Calculated properties

When the gas-phase reaction MoO2H2 → MoO2H + H is calculated with CCSD(T)//PBE0-D3(BJ) (remark: not checked against measurements), the bond dissociation enthalpy (BDE) at 298 K is 300.6 kJ mol⁻¹.
When the gas-phase reaction ReI4 → ReI3 + I is calculated with ωB97M-V//PBE0-D3(BJ) (remark: a ground state's spin is unsure), the bond dissociation enthalpy (BDE) at 298 K is 177.4 kJ mol⁻¹, the Gibbs free energy change of the reaction at 298 K and 1 bar is 135 kJ mol⁻¹, the Gibbs free energy change of the reaction at 500 K and 1 bar is 104 kJ mol⁻¹ and the Gibbs free energy change of the reaction at 700 K and 1 bar is 73 kJ mol⁻¹.
When the gas-phase reaction HfCl3(OEt) → HfCl3 + OEt is calculated with CCSD(T)//PBE0-D3(BJ) (remark: not checked against measurements), the bond dissociation enthalpy (BDE) at 298 K is 529.3 kJ mol⁻¹.
We ran ωB97M(2)//PBE0-D3(BJ) on the gas-phase reaction Hf(NH2)4 → Hf(NH2)3 + NH2 (remark: not checked against measurements) and found that its bond dissociation enthalpy (BDE) at 298 K is 443.8 kJ mol⁻¹.
When the gas-phase reaction GeH3(SiH3) → GeH3 + SiH3 is calculated with CCSD(T)//PBE0-D3(BJ), the bond dissociation enthalpy (BDE) at 298 K is 305.6 kJ mol⁻¹.
We ran ωB97M(2)//PBE0-D3(BJ) on the gas-phase reaction Ta(OH)3 → Ta(OH)2 + OH (remark: not checked against measurements; a ground state's spin is unsure) and found that its bond dissociation enthalpy (BDE) at 298 K is 520.1 kJ mol⁻¹.
We ran ωB97M(2)//PBE0-D3(BJ) on the gas-phase reaction Hf(NH2)(NMe2)3 → Hf(NH2)(NMe2)2 + NMe2 (remark: not checked against measurements) and found that its bond dissociation enthalpy (BDE) at 298 K is 394.5 kJ mol⁻¹.
When the gas-phase reaction Hf(vinyl)(NMe2)3 → Hf(NMe2)3 + vinyl is calculated with CCSD(T)//PBE0-D3(BJ) (remark: not checked against measurements), the bond dissociation enthalpy (BDE) at 298 K is 371.7 kJ mol⁻¹.